Computed values

Formula	Symmetry	Method	Fermi-level density of states [per eV per atom]
CoPd2Se4	Imma	r²SCAN	0.41
Sr₂Pt₃Zn₄Al	P4̄m2	r²SCAN	0.40
Y2NiAu3Ga4	P-4m2	r²SCAN	0.50
Pd8AuBi2	C2/m	r²SCAN	0.42